Simulation summary

AuS2Br (C2/m) by r2SCAN+rVV10 -> computed bandgap energy 0.9 eV
CsAuS (Cmcm) by GW (G₀W₀@HSE06) -> computed bandgap energy 3.7 eV
ScCrI6 (R3) by r2SCAN+rVV10 -> computed bandgap energy 1.5 eV
LuAc2ScO6 (P2_1/m) by HSE06 -> computed bandgap energy 6.0 eV